Computed values

When a Ga atom (with a share of the trapped electrons; neighbours O at 1.88, 1.89 and 1.96 Å; nearest metal Ga at 2.41 Å; 2.7 Å from the defect) at interstitial H (charge -1; as a hydroxyl; nearest metals Ga at 2.3 Å, Ga at 2.5 Å, Ga at 2.6 Å, Ga at 2.7 Å and Ga at 2.7 Å) in a-InGaO (In:Ga = 1:5) is calculated with HSE06 on r²SCAN geometries (remark: such values missed their lab check; a learned potential made the glass; metals trap two of the electrons, and in HSE06 such forms are almost never as stable as charge +1; includes a lasting rearrangement of the glass), the ⁷¹Ga quadrupolar coupling constant C_Q is -31.8 MHz and the asymmetry ηQ of the quadrupole coupling tensor is 0.25.
When a Ga atom (bonded to 4 O at 1.80 to 1.89 Å) (the 2nd highest in coupling of 3 such) in a-GaZnO (Ga:Zn = 5:1) (defect-free, melt-quenched sample 5) is calculated with r2SCAN (remark: such values missed their lab check; a learned potential made the glass; the sign means little, as η is near 1), the ⁷¹Ga quadrupolar coupling constant C_Q is -17.4 MHz and the asymmetry ηQ of the quadrupole coupling tensor is 0.93.